Calculated properties

We ran LAK on r2SCAN geometries on an O atom (bonded to 1 In and 2 Ga at 1.83 to 2.15 Å) in InGaZnO4 in a low-density amorphous state at 5.53 g/cm³ (pristine structure from quench run 2) (remark: such values missed their lab check; a learned potential made the glass) and found that its ¹⁷O C_Q is 3.95 MHz.